Calculated properties

orthorhombic Sc6SnSi2 (space group Immm) was studied in r2SCAN, where its electron occupation of the 3d subshell per scandium atom equals 1.9, its occupied Sc 3d band center relative to the Fermi level equals -1.45 eV, its electron occupation of the 5s subshell per tin atom equals 1.4, its occupied Sn 5s band center relative to the Fermi level equals -7.95 eV, its electron occupation of the 5p subshell per tin atom equals 3.4 and its occupied Sn 5p band center relative to the Fermi level equals -2.68 eV.

monoclinic CsKTe5 (space group Cm) was studied in r2SCAN+rVV10, where its electron occupation of the 5p subshell per tellurium atom equals 4.3 and its occupied Te 5p band centre relative to the VBM equals -2.54 eV.